Simulation summary

Task: estimate the HISS result for Hg substituting for Ge in tetragonal GeO₂ (net spin 1 μB at charge -1 and 0 μB at charge -2) (remark: such values missed their lab check).
Answer: Eem^vert (e⁻ capture, initial q = -1) 1.03 eV, optical ionization energy (vertical) for electron detrapping from charge -2 3.16 eV, vertical emission energy for recombination of a valence band hole with the defect in charge state -2 1.88 eV and vertical valence-band-to-defect transition energy, initial charge -1 4.01 eV

Q: What does r2SCAN give for Mg substituting for Si in 3C-SiC in F-43m (net spin 3 μB at charge +1 and 2 μB at charge 0) (remark: such energies were too low in their lab check)?
A: The Eem^vert (e⁻ capture, initial q = +1) is 1.34 eV and the vertical valence-band-to-defect transition energy, initial charge +1 is 0.38 eV.